Calculated properties

r2SCAN predicts that 1T-VS2 (P-3m1) has a DOS within ~0.4 eV of E<sub>F</sub> of 0.532 states/eV per atom, a spin polarisation in the vicinity of the Fermi level of 69.34 % and a maximum site-projected spin moment of 1.092 Bohr magnetons.
vdW-DF3-opt2 predicts that the (110) surface of Sr<sub>2</sub>Rh<sub>3</sub>Sb<sub>4</sub> (Fmmm, orthorhombic) (10.3 Å film) has a vacuum work function of 4.0 eV.
PBEsol predicts that the (001) surface of YNiZn<sub>3</sub> (P2<sub>1</sub>/m, monoclinic) (13.0 Å film) has an E<sub>surf</sub> of 1.3 J/m2.
TM predicts that the (11-20) surface of HfTe (P-6m2) (7.4 Å film) has an EA of 3.6 eV.
r2SCAN gives Zr<sub>La</sub> in La<sub>6</sub>Ga<sub>2</sub>NO (I4/mmm, tetragonal) (1 in 18) a DOS within ~0.4 eV of E<sub>F</sub> of 0.580 states/eV per atom.
PET-OMAD-S (machine-learned potential) gives the (010) surface of Sc3Cu (Immm) (9.5 Å film) an E<sub>surf</sub> of 1.0 J/m2.
HSE06 predicts that the (001) surface of WP<sub>4</sub> (C2/c, monoclinic) (10.9 Å film) (remark: doubtful: it includes the strain energy of another functional's geometry) has an E<sub>surf</sub> of 1.2 J/m2.
r2SCAN predicts that Co substituting for Si in FeSi2 (P4/mmm) (1 in 16) has an energy of substitution of 0.7 eV.
vdW-DF2 predicts that the (100) surface of Zr<sub>2</sub>N<sub>2</sub>O (I4/mmm, tetragonal) (10.0 Å film) has a calculated electronic band gap of 2.2 eV.
LDA gives Zr<sub>4</sub>NiGa (I422, tetragonal) a DOS within ~0.2 eV of E<sub>F</sub> of 1.151 states/eV per atom.
r2SCAN+SOC gives Mo8Ru (I4/mmm) (remark: doubtful: it includes the strain energy of another functional's geometry) a ΔE<sub>f</sub> of 0.1 eV/atom.
optB88-vdW gives LiAgLu<sub>2</sub>Te<sub>4</sub> (P2/m, monoclinic) (remark: doubtful: it includes the strain energy of another functional's geometry) an excess enthalpy over a mechanical mixture of P-3m1 LiLuTe<sub>2</sub> and P-3m1 AgLuTe<sub>2</sub> of 2.197 meV/atom.